Calculated properties

With DFT (r2SCAN), we obtain for Ca₃Fe₂O₅F₂ (I4/mmm) a V/N of 12.4 Å3/atom.
With vdW-DF-cx, we obtain for C₃₈H₅₂N₂Te₂ (P1̄) (remark: doubtful: it includes the strain energy of another functional's geometry) an E_f of -0.01 eV/atom.
With GLLB-SC, we obtain for Cu₂ZnO₄ (I4₁/a) ((001) biaxial strain, ε = +1.2%) a computed band gap of 1.21 eV.
With DFT (r2SCAN), we obtain for Ni₁₁Si₅ (Pm3̄m) a computed band gap of 0.00 eV.
Calculations on LiScTiCoCu₂Al₃ (Pm) with DFT (PBEsol) yield an incompressibility of 105 GPa.
Calculations on Sc₂FeSn₄Ge₂ (I4/mmm) with HISS yield a V/N of 20.7 Å3/atom.
With DFT (PBEsol), we obtain for BaPd₂S₄ (P2₁/m) a V/N of 21.5 Å3/atom.
With PET-OMat-S (machine-learned potential), we obtain for Li₃GaH₆ (C2/m) a V/N of 8.6 Å3/atom.
Calculations on SrMnIn₃ (Pm3̄m) (+1% [001] uniaxial strain) with r2SCAN+rVV10 yield a magnetic moment of 0.00 μB/atom.
Calculations on LaAu₂ (Cmmm) with DFT (PBEsol) yield a density of states N(E) averaged over approximately E_F ± 0.4 eV of 0.718 states/eV per atom.
Calculations on HfSn₃SSe₇ (P3m1) with SevenNet-l3i5+D3(BJ) (machine-learned potential) yield an incompressibility of 31 GPa.
Calculations on Mg₃HgZn₂S₆ (Cm) with DFT (r2SCAN) yield an electron effective mass of 0.25 m₀.
With PET-OMat-S (machine-learned potential), we obtain for TaCr₆Ge₆ (P6/mmm) (remark: without LO-TO splitting) a highest Γ-point phonon frequency of 349 1/cm.
With hybrid DFT (HSE06), we obtain for TaPd₂Cu (I4/mmm) an incompressibility of 214 GPa.
Calculations on Sc₆S₂Se₂Te₅ (C2/m) (P = 1 GPa) with HSE06+D3 yield a computed band gap of 1.11 eV.
With rVV10, we obtain for C₄H₆O₂Se₂ (P1̄) (lattice parameters set to C₄H₆O₂S₂ values) (remark: without LO-TO splitting) a highest Γ-point phonon frequency of 3091 1/cm.